First-principles data

crystal  space group  system  theory  result
tetragonal MnCrRhCo  No. 129  superlattice with 1/1 periodicity  DFT-LDA  average DOS within approximately ±0.4 eV of the Fermi level 1.135 states/eV per atom; spin polarisation in the vicinity of the Fermi level 42.49 %; largest atomic spin magnetic moment 3.076 Bohr magnetons
TaNbCN  Pmm2  4 + 4 superlattice  GGA-PBE  ρ_calc 11.07 g/cm^3; avg. NN distance r_NN 2.243 angstrom; lattice parameter along the a axis 2.875 angstrom; b 3.009 angstrom; c 20.80 angstrom; Nb–neighbour distance averaged over the 6 closest atoms 2.256 angstrom